Computed values

formula  space group  system  theory  remark  result  measured
TiSn2S2Se4  P-3m1  Cl-for-Se substitution (Cl_Se) (next to 3 Ti), on 1 of 16 sublattice sites  PBEsol+SOC  doubtful  total magnetization of the cell 0.362 μ_B; largest atomic spin magnetic moment 0.102 μ_B; largest single-atom μ_orb (magnitude) 0.000 μ_B  -
calcium tungstate  I4_1/a  Ru-for-Ca substitution (Ru_Ca), doped with 25% ruthenium  PBEsol  -  total magnetization of the cell 4 μ_B; largest atomic spin magnetic moment 2.995 μ_B  -
hcp silver  P6_3/mmc  Fe substitutional (Fe_Ag), on 1 of 36 sublattice sites  HISS  doubtful  total magnetization of the cell 3.776 μ_B  -
K4H3F  I4/mmm  neutral H vacancy (site 2 of 2), 32-atom cell  r2SCAN  -  total magnetization of the cell 1 μ_B; largest atomic spin magnetic moment 0.017 μ_B  -
gallium(II) sulfide  R-3m  Co-for-Ga substitution (Co_Ga), on 1 of 14 sublattice sites  r²SCAN+rVV10  -  total magnetization of the cell 2 μ_B; largest atomic spin magnetic moment 1.972 μ_B  -
WO2Cl2  -  S substituting for Cl in a sheet, 25% S  PBEsol  -  total magnetization of the cell 1 μ_B; largest atomic spin magnetic moment 0.607 μ_B  -
Y2LuAlO6  R-3  neutral H interstitial defect (H_i), supercell of 30 atoms  PBEsol  -  total magnetization of the cell 0.938 μ_B; largest atomic spin magnetic moment 0.113 μ_B  -
CsNa2SbSe4  I-42m  As substituting for Se, 1 in 16  PBEsol  -  total magnetization of the cell 1 μ_B; largest atomic spin magnetic moment 0.448 μ_B  -
hexagonal InGaO3  -  Ru-for-In substitution (Ru_In), on 1 of 6 sublattice sites  optB88-vdW  -  total magnetization of the cell 1.063 μ_B; largest atomic spin magnetic moment 0.874 μ_B  -
orthorhombic lanthanum tantalate  -  Rh-for-Ta substitution (Rh_Ta), doped with 12.5% rhodium  PBEsol  -  total magnetization of the cell 2 μ_B; largest atomic spin magnetic moment 0.847 μ_B  -
MgZn3Se2Te2  P3m1  Fe substituting for Zn (next to 1 Se and 3 Te), 1 in 12  r2SCAN  -  total magnetization of the cell 4 μ_B; largest atomic spin magnetic moment 3.400 μ_B  -
NaCl-type manganese mononitride  -  -  PBEsol  -  total magnetization of the cell 42.19 μ_B; largest atomic spin magnetic moment 2.409 μ_B  MnN (θ, tetragonally distorted rocksalt, I4/mmm): ordered moment = 3.3 μB (for Mn, 298 K, neutron powder diffraction)